crystal, space group, method, result
SmMn2O5 mullite, -, r2SCAN+U, volume per atom 11 Å³ per atom
orthorhombic Li2PdSe2, Cmc21, r2SCAN shifted to the HSE06 gap, index of refraction along a at a wavelength of 589 nm 4.27; refractive index for 589 nm light polarised parallel to the b-axis 2.82; refractive index for 589 nm light polarised parallel to the c-axis 4.07
monoclinic K2SrThTe4, P2/m, r2SCAN+rVV10, Th quadrupolar coupling magnitude 1058 MHz; highest Th NQR frequency 301 MHz
cubic PaAs, Fm-3m, DFT (r2SCAN), DOS-weighted average of E − EF over occupied As 4p states -3.33 eV
orthorhombic Ti2N2BrCl, Pmm2, hybrid DFT (HSE06), calculated band-gap energy 1.6 eV
orthorhombic Cs2RbGaBi2, Ibam, r2SCAN+rVV10, E above hull 22 meV per atom; atomization energy per atom 2.23 eV atom⁻¹; crystal density 5.23 g/cm3; E_form (SOC) -0.473 eV atom⁻¹
tetragonal La2FePd3As4, P-4m2, DFT (r2SCAN), mean Bader charge on lanthanum atoms 1.62 e; mean Bader charge on iron atoms 0.40 e; mean Bader charge on palladium atoms -0.49 e; mean Bader charge on arsenic atoms -0.54 e
monoclinic C14H12BrF3O2, P21, r2SCAN+rVV10, mean Bader atomic volume of carbon 9.1 Å³; mean Bader atomic volume of hydrogen 6.4 Å³; mean Bader atomic volume of oxygen 15.9 Å³; mean Bader atomic volume of bromine 36.6 Å³; mean Bader atomic volume of fluorine 15.8 Å³
hexagonal Cu3Au3Ga, P63/m, DFT (r2SCAN), real part ε1 of the complex permittivity for 633 nm light -15; Im(ε) at 633 nm 8.0
CsK2RuCl8, P2/m, r2SCAN+rVV10, K quadrupolar coupling magnitude 1.79 MHz; highest K NQR frequency 0.907 MHz; EFG Vzz (Ru) 20.6 ×10²¹ V/m²; η of the EFG at Ru 0.05; Ru quadrupolar coupling magnitude 229 MHz; highest Ru NQR frequency 68.8 MHz
Ba3PdIn, C2/m, DFT (r2SCAN), number of electrons outside the atoms per formula unit 0.08
orthorhombic La3ScSb2, Immm, r2SCAN+rVV10, σ_abs/V for a small spherical nanoparticle in water at λ = 400–700 nm 17 μm²/μm³; σ_abs/V for a small spherical nanoparticle in water at λ = 700–1350 nm 8.5 μm²/μm³
tetragonal LiZnRhF6, P42nm, r2SCAN + SOC, valence-band spin splitting 4 meV; conduction-electron spin splitting 0.00 meV
orthorhombic Ca2ZnO3, Immm, DFT (r2SCAN), B0 132 GPa
hexagonal PuIr6Si4, P-6m2, DFT (r2SCAN), number of electrons in occupied 6d states per Pu atom 2.7; DOS-weighted average of E − EF over occupied Pu 6d states -4.12 eV; number of electrons in occupied 5f states per Pu atom 5.3; DOS-weighted average of E − EF over occupied Pu 5f states -1.33 eV; number of electrons in occupied 5d states per Ir atom 8.0; DOS-weighted average of E − EF over occupied Ir 5d states -3.64 eV
monoclinic Sr2Pd6P, C2/m, DFT (r2SCAN), lightness (L*) 74; a* 3; CIE b* 2; C* (CIELAB color) 4